DFT results

| formula | case | method | result |
|---|---|---|---|
| third intermediate in the aqueous cleavage of the Ge-Ge bond of Ge(OH)2F-GeH3 (a cluster model of germanium) by HF2⁻ | 3 further explicit waters, etchant at 1 mol/L, associative path; at this point: with the bond broken and a new group on the center | ωB97M-V/SMD//B3LYP-D4 | IAO charge on the central Ge atom 1.88 e; IAO partial charge of the leaving germanium atom -0.34 e |
| second intermediate in the aqueous cleavage of the Ge-Ge bond of Ge(GeH3)(OH)2-GeH3 (a cluster model of germanium) by HF2⁻ | 1 further explicit water, etchant at 1 mol/L, associative path; at this point: with the bond broken and a new group on the center | ωB97M-V/SMD//B3LYP-D4 | IAO charge on the central Ge atom 1.39 e; IAO partial charge of the leaving germanium atom -0.38 e; WBI(Ge–F, new bond) 0.61 |